{"formula": "Mn6RuSn", "sg": "Fm-3m, cubic", "xc": "r²SCAN", "atomic volume [Å³ per atom]": 15.2}
{"formula": "Ti3MoN5", "sg": "P-1, triclinic", "xc": "r²SCAN", "atomic volume [Å³ per atom]": 10.2}
{"formula": "InRhVO6", "sg": "P-1, triclinic", "xc": "r²SCAN", "atomic volume [Å³ per atom]": 10.8}
{"formula": "SrTiCu", "sg": "P4/nmm, tetragonal", "xc": "r²SCAN", "atomic volume [Å³ per atom]": 26.2}
{"formula": "LaRu", "sg": "P63/mmc", "xc": "r²SCAN", "atomic volume [Å³ per atom]": 25.5}
{"formula": "YCF7", "sg": "P21", "xc": "r²SCAN+rVV10", "atomic volume [Å³ per atom]": 13.2}
{"formula": "Nb3NiSi2", "sg": "Pmc21, orthorhombic", "xc": "r²SCAN", "atomic volume [Å³ per atom]": 15.0}
{"formula": "Mg2Ta7V2Be32C26", "sg": "R3m, rhombohedral", "xc": "r²SCAN", "atomic volume [Å³ per atom]": 8.2}